| formula | space group | system | method | surface energy γ [J m-2] |
|---|---|---|---|---|
| (010) YTlBr₄ surface | No. 65 | 15.7 Å thick film | PBEsol | 0.03 |